{"formula": "Hf3TiSe8", "sg": "P2/m", "xc": "PBE+D3(BJ)", "unit cell dimension a [Å]": 6.336, "cell length b [Å]": 3.669, "c [Å]": 12.03}
{"formula": "Cu3Ni", "sg": "Pm-3m", "xc": "DFT (PBEsol)", "unit cell dimension a [Å]": 3.536}
{"formula": "ordered Zr0.25Ti0.75Si", "sg": "Pm", "case": "substitutional scandium impurity at the zirconium site, -2.4% biaxial strain in the (100) plane (indexed on the ordered cell), 1 in 4", "xc": "DFT (PBE)", "substitution energy E_sub [eV]": 0.26}
{"formula": "Ru2CoNi", "sg": "Pmmm", "case": "(1 1 0)-oriented surface, 6.3-Å-thick slab", "xc": "DFT (PBEsol)", "surface formation energy [J m⁻²]": 2.45}
{"formula": "ordered Ge0.5Si0.5O2", "sg": "P21/c", "case": "(0 1 0)-oriented surface, 8.7-Å-thick slab", "xc": "HSE06@PBE", "computed minimum direct band gap [eV]": 4.612}
{"formula": "ordered W0.5Mo0.5S1.5Te0.5", "sg": "P3m1", "xc": "PBE+D3(BJ)", "unit cell dimension a [Å]": 3.235, "c [Å]": 24.85}
{"formula": "Fe3Co2Ni", "sg": "Cmmm", "case": "(010) surface, 5.8 Å film", "xc": "DFT (PBE)", "mean nearest-neighbor separation [Å]": 2.427, "geometric slab thickness excluding atomic radii [Å]": 4.000, "separation of the closest pair of atoms [Å]": 2.385}
{"formula": "ordered PbS0.5Se0.25Te0.25", "sg": "C2/m", "case": "(1 0 0)-oriented surface, 14.1-Å-thick slab", "xc": "DFT (PBE)", "ionization potential [eV]": 5.36}
{"formula": "Nb2CN", "sg": "P-6m2", "case": "(11-20)-oriented surface, 4.5-Å-thick slab", "xc": "optB88-vdW", "remark": "doubtful: it includes the strain energy of another functional's geometry", "surface formation energy [J m⁻²]": 3.07}
{"formula": "aluminum vanadate", "sg": "I-4m2", "case": "(1 0 0)-oriented surface, 3.7-Å-thick slab", "xc": "DFT (PBE)", "ionization potential [eV]": 7.77}
{"formula": "perovskite barium stannate", "xc": "DFT (PBEsol)", "unit cell dimension a [Å]": 4.128, "measured": "a = 4.115 Å (cubic perovskite)"}
{"formula": "Pt3SSe5", "sg": "P31m", "case": "two-dimensional (2D) nanosheet, 1 layer thick", "xc": "PBE+D3(BJ)", "computed band gap Eg [eV]": 1.46}
{"formula": "ordered AlAs0.5P0.5", "sg": "P-4m2", "case": "neutral arsenic vacancy defect, 32-atom simulation cell", "xc": "DFT (PBE)", "total spin magnetic moment of the cell [Bohr magnetons]": 0.926, "maximum spin magnetic moment on a single atom [Bohr magnetons]": 0.040}
{"formula": "PdPtTe2", "sg": "C2/m", "case": "(0 0 1)-oriented surface, 20.3-Å-thick slab", "xc": "DFT (PBEsol)", "WF [eV]": 4.71}
{"formula": "Fe2Ni3", "sg": "C2/m", "xc": "DFT-LDA", "unit cell dimension a [Å]": 8.107, "cell length b [Å]": 2.432, "c [Å]": 5.991, "calculated density [g/cm³]": 9.271, "mean nearest-neighbor separation [Å]": 2.422, "lattice parameter β (conventional cell) [degrees]": 119.2}
{"formula": "Mn2P2As3Br2Cl", "sg": "Cm", "xc": "rev-vdW-DF2", "total magnetic moment per atom [μ_B/atom]": 0.87}